SrHg2As2 (R-3m) by PET-MAD-S 1.6 (machine-learned potential) => energy of formation -0.40 eV/atom